DFT results

According to r2SCAN, an O atom (bonded to 1 In and 2 Ga; 2.64 Å from the defect) at interstitial H (charge +1; as a hydroxyl; nearest metals Ga at 2.4 Å, Ga at 2.4 Å, Zn at 2.4 Å, Ga at 2.7 Å and Zn at 2.8 Å) in amorphous In-Ga-Zn oxide (In:Ga:Zn = 1:2:1) (remark: such values missed their lab check; a learned potential made the glass; the sign means little, as η is near 1) has a quadrupole coupling C_Q of ¹⁷O of 5.18 MHz and a field-gradient asymmetry η of 0.96.

According to CCSD(T)//PBE0-D3(BJ), the gas-phase reaction ZrCl3(OSiH3) → ZrCl3 + OSiH3 (remark: not checked against measurements) has a bond dissociation enthalpy at 298 K of 558.6 kJ/mol.

At the ωB97M-V//ωB97X-D3(BJ) level, the gas-phase dissociative electron attachment e⁻ + SnCl(NMe2) → Sn(NMe2) + Cl⁻ (remark: not checked against measurements) shows a thermochemical threshold energy at 0 K of 0.55 eV.

At the PBE0-D3(BJ)/SMD//B3LYP-D4 level, the aqueous etch step in which acetic acid breaks the Ga-N bond of the GaN model cluster Ga(OH)₂(H₂O)-NHGa(OH)₂(H₂O) (with 3 extra explicit water molecules and 1 M etchant, route where the new group first attaches to the metal) (remark: this method missed its lab check; the change with temperature is unreliable; the metal has fewer neighbors than in many solids, so may react far more easily than its film; the metal may hold too few waters; ωB97M-V's barriers on metals are below measured ones; forms with a further bridge, which can be much lower, were left out) shows a log10 of the Eyring rate per bond in s⁻¹ (80 °C, 1 mol/L of etchant) of 6.3.

According to PBEsol on HSE06 geometries, a Si atom occupying an In lattice site neighboring a native O interstitial in cubic indium oxide (charge 0, spin 1/2, on the In site with 6 O at a mean 2.19 Å, about C1 symmetry, nucleus: O with 1 Si at 1.68 Å and 3 In at 2.15 to 2.36 Å, 4.56 Å from the atom with the most spin) (remark: this charge is never the stable one) has an isotropic ¹⁷O hyperfine coupling a of -10.3 MHz, an axial ¹⁷O hyperfine coupling b (A∥ = a + 2b) of -5.78 MHz, a quadrupole coupling eQVzz/h of ¹⁷O of -2.02 MHz and a net spin on the atom (in its Voronoi cell) of 0.034 electrons.

According to r²SCAN on r²SCAN+rVV10 geometries, a surface Si atom (bonded to 3 Si, and to C of the adsorbate; 0.2 Å below the adsorbate-free surface's top heavy atom; one of 2 alike) beside reacted InMe3 (split into CH3In (on Si) and 2 × CH3 (on Si)) on bare Si(100) p(2×2) surface with tilted dimers (θ = 0.85 nm⁻²) (remark: other products may be lower) has a Bader charge of Si (ground state) of 0.74 e, a Bader charge of Si (with the core hole, counting its charge) of -0.65 e and a range of the initial-state Si 2p3/2 shifts over the like atoms (highest less lowest) of 0.18 eV.

According to r2SCAN, He trapped at a vacancy of Si in nickel monosilicide in Pnma (He with 6 Ni and 4 Si neighbors) has a vibrational energy ħω of He in the fixed host (lowest of three modes) of 43 meV, a vibrational energy ħω of He in the fixed host (middle of three modes) of 54 meV and a vibrational energy ħω of He in the fixed host (highest of three modes) of 54 meV.

According to harmonic transition-state theory on RPBE//rev-vdW-DF2, the conversion of adsorbed NH₃ and adsorbed chlorine into adsorbed NH₂ and adsorbed HCl on Al/Ir-terminated IrAl(110) has a log10 of the backward rate constant in s⁻¹ (300 °C, per site at unit coverages) of 7.8.

At the r2SCAN level, Ta at the Σ13 (510)[001] symmetric tilt grain boundary in bcc Mo (substituting for Mo 3.0 Å from the boundary plane, one solute atom per 0.76 nm²) (remark: this method missed its lab check) shows a segregation energy from a substitutional site in bulk Mo (negative if bound) of 0.18 eV.

According to DD-RSH-CAM, Cr on Al's site in ScAl7N8 in Cm (an ordered alloy, on the 2a site with 4 N neighbours at a mean 1.91 Å) has a distance from the Cr atom to its nearest neighbour, N (charge -1) of 2.10 Å, a displacement of the Cr atom from the lattice site (charge -1) of 0.07 Å, a distance from the Cr atom to its nearest neighbour, N (charge -2) of 2.16 Å and a displacement of the Cr atom from the lattice site (charge -2) of 0.11 Å.

At the r²SCAN ΔSCF on r²SCAN+rVV10 geometries level, a C atom (in C4F5; bonded to F and C, and to O of the surface) of reacted hexafluorobutadiene (split into F (on Ru) and C4F5 (on O and Ru)) on Ru(0001)-(2×2) with 0.25 ML of O in hcp sites (θ = 0.99 nm⁻²) (remark: not checked against measurements; other products may be lower) shows a core-level C 1s binding-energy shift (relative to C bonded to 2 F and C in gaseous C4F6, after adding the adsorbate-free surface's work function) of -3.15 eV, an initial-state part of the C 1s shift (relative to C bonded to 2 F and C in gaseous C4F6, after adding the adsorbate-free surface's work function) of 0.15 eV and a final-state (screening) part of the C 1s shift (relative to C bonded to 2 F and C in gaseous C4F6, after adding the adsorbate-free surface's work function) of -3.30 eV.

At the ωB97X-D3(BJ) level, gaseous VO(OiPr)2⁻ (triplet, anion of: diisopropoxooxovanadium) shows a Hirshfeld charge on the V atom of 0.33 e, a Hirshfeld charge on the lone O on the central V of -0.51 e, a Hirshfeld charge on each isopropoxo ligand of -0.41 e, a Hirshfeld spin population on the V atom of 1.93, a Hirshfeld spin population on the lone O on the central V of -0.07 and a Hirshfeld spin population on each isopropoxo ligand of 0.07.